Computed values

rock-salt SrS (space group Fm-3m), F on S's site, in the growth that favours it most | r2SCAN+rVV10 with HSE06 band edges | defect formation energy at mid-gap: -0.42 eV